Crystal, Space group, System, Method, Remark, Result
Pd2AuSnSb, P3m1, "neutral Au_{Sb}, 30-site supercell, all Δμ = 0 relative to the elemental phases", PBEsol, -, E_f 0.35 eV
(110)-oriented LaYGa2 surface, P4/mmm, 20.5 Å slab, HSE06, doubtful: it includes the strain energy of another functional's geometry, specific surface energy 0.99 J/m2
NbIr, P4/mmm, -, PBEsol+DMFT, -, maximum PM-phase persistent d-shell moment 0.118 Bohr magnetons; highest instantaneous on-site magnetic moment of the d electrons 1.713 Bohr magnetons
Zr6PdIn, Pm-3, "Cd_{In}, 1 of 4 replaced", r2SCAN, -, a-axis length 5.548 Å; average distance from the impurity site to the 12 nearest atoms 3.111 Å; relative change in volume per atom -0.127 %
Ba4Mg3ZnGe4, Imm2, -, rev-vdW-DF2, -, density of states within about 0.4 eV of the Fermi energy 0.325 states/eV per atom
(110)-oriented Ca4Au5In surface, P4/mmm, 5.0 Å slab, r2SCAN, -, workfunction 2.93 eV
(110)-oriented Ti3Cu surface, P4/mmm, 4.0 Å slab, r2SCAN+rVV10, -, workfunction 4.17 eV
Mo10Si5P, C2, "neutral Vac_{Mo} (15-fold site), 32-site supercell, all Δμ = 0 relative to the elemental phases", PBEsol, -, E_f 1.72 eV
Ga2AlP2Sb, Imm2, "(010) surface, 12.0 Å film", HSE06, -, ionization potential (IP) 5.04 eV
Y3Cu4Si2Ge2, Cm, -, PBEsol, -, calculated band-gap energy 0.00 eV
Ga4NAs3, Pm, "Si_{N}, 1 of 4 replaced", PBEsol, -, calculated HOMO-LUMO energy gap ΔEHL 0.000 eV
(11-20)-oriented MgPb3SnS5 surface, R3m, 8.1 Å slab, r2SCAN, "doubtful: the cells may differ in a second way, such as a distortion that only some of them made, so their differences needn't come from the stated change", calculated band-gap energy 1.77 eV